Computed values

BeZnCdS2Se in P21, #4 by SG4 (remark: doubtful: it includes the strain energy of another functional's geometry) → heat of formation -0.72 eV per atom
Y2ZnIn in P4/mmm, +2.4% uniaxial strain along [001] by MACE-MPA-0 (machine-learned potential) → E_strained − E_unstrained 1.620 meV/atom, tension-positive uniaxial stress 0.850 GPa
Al8P5Sb3 in Pm, on the lattice of Ga8P5Sb3 by DFT-HSE06 → calculated min. direct gap 1.046 eV
CaCu2Si in P63/mmc, #194 by DFT (LDA) → N(E) within ~0.2 eV of EF 0.357 states/eV per atom
Ga4AlInN4SbP in Cm, #8 by DFT-PBEsol → atomic volume 15.1 Å3/atom
Mg2CdZn2Se5 in R3m, #160 by DD-r²SCANH → calculated min. direct gap 2.756 eV
Ca2LaNbO6 in R3, #146, biaxial ε∥ = -1%, (0001) plane by DFT-r2SCAN (remark: without LO-TO splitting) → highest phonon wavenumber at q = 0 (without LO–TO splitting) 730 1/cm
Ca2Rh3Ni in R-3m by r²SCAN+rVV10 → calculated bandgap 0.00 eV
HfZr2GeO8 in I-42m, #121 by DD-r²SCANH → calculated bandgap 6.58 eV
PdAuSb2 in P-3m1, #164 by DFT-HSE06 → N(E) within ~0.2 eV of EF 0.332 states/eV per atom, mean magnitude of the group velocity on the Fermi surface 8.418 10⁵ m/s
Zn2NI in P63/mmc, #194, 0.5 GPa by DFT-r2SCAN → lattice parameter along the a axis 3.473 Å, lattice parameter c 12.61 Å, ρ 6.852 g cm⁻³, mean nearest-neighbour (NN) spacing 2.404 Å, average Zn-site bond length (3 nearest neighbors) 2.203 Å
GeIn2S2Te2 in R3m, #160 by vdW-DF3-opt2 → heat of formation -0.37 eV per atom
Zr2TaNb5S12 in P1 by DFT-PBEsol (remark: without LO-TO splitting) → highest phonon wavenumber at q = 0 (without LO–TO splitting) 424 1/cm
In4AlSb3As2 in Imm2, on the lattice of Ga4AlSb3As2 by DFT-r2SCAN → mean nearest-neighbour (NN) spacing 2.518 Å, average In-site bond length (4 nearest neighbors) 2.596 Å
Ga3AlAsSb3 in Cm by DFT-r2SCAN (remark: doubtful) → electron effective mass m* 0.15 m0
NiSe2 in P-3m1, #164, biaxial ε∥ = -1.2%, (0001) plane by HSE06+D3(BJ) (remark: without LO-TO splitting) → highest phonon wavenumber at q = 0 (without LO–TO splitting) 308 1/cm
Ti3WRu2 in P4/mmm by vdW-DF3-opt2 → atomic volume 14.8 Å3/atom
CrB-type YSi, biaxial ε∥ = +3%, (100) plane by vdW-DF3-opt2 (remark: without LO-TO splitting) → highest phonon wavenumber at q = 0 (without LO–TO splitting) 297 1/cm
Ir2Ni in P-3m1, #164, [11-20] axis strained uniaxially by -1% by DFT-PBEsol → magnetic moment per atom 0.03 Bohr magnetons per atom
As4O5 in P21/m, #11 by HSE06+D3(BJ) → atomic volume 17.4 Å3/atom
Ba3Sr3As4P2 in P-62m, #189 by DFT-r2SCAN → mh* (harmonic average over directions) 0.677 m0, G_Hill 22.51 GPa, E_Hill 57.00 GPa, single-crystal elastic constant C11 67.17 GPa, single-crystal elastic constant C12 28.40 GPa
Re7Os in P-6m2, #187 by LAK (remark: doubtful: it includes the strain energy of another functional's geometry) → enthalpy of mixing ΔH_mix with respect to pure P63/mmc rhenium and P63/mmc osmium -34.45 meV/atom
RbTl2TaO4 in Cm, #8 by SevenNet-l3i5 (machine-learned potential) → atomic volume 23.9 Å3/atom
Bi3SbTe4S2 in Pm by MGGAC → mh* (harmonic average over directions) 0.235 m0
Li5NBr2 in Immm, #71 by DFT-PBEsol → heat of formation -1.07 eV per atom
CaAgSb in F-43m, #216 by DFT-PBEsol → bulk modulus B 57 GPa
Cu2ZnSnSe3Te in Cm, #8, biaxial ε∥ = -2.4%, (001) plane by DFT-r2SCAN (remark: without LO-TO splitting) → highest phonon wavenumber at q = 0 (without LO–TO splitting) 227 1/cm
AgIF6 in Fm-3m, #225 by WC → calculated bandgap 1.85 eV
ordered Sr0.5Ba0.5O in I41/amd, #141 by optB88-vdW → calculated min. direct gap 2.458 eV
Ba3As2 in P-3m1, #164 by AFQMC → cohesive energy Ec 3.501 eV per atom
WS2 in R-3m, #166 by GFN1-xTB (tight binding) → calculated bandgap 0.00 eV [experiment: WS2 (2H, P63/mmc): band gap 1.3 eV (bulk)]
CaSb2HfO6 in R3, #146, cell parameters taken from CaSb2TiO6 by DFT-PBEsol → total (electronic + ionic) dielectric constant 15.1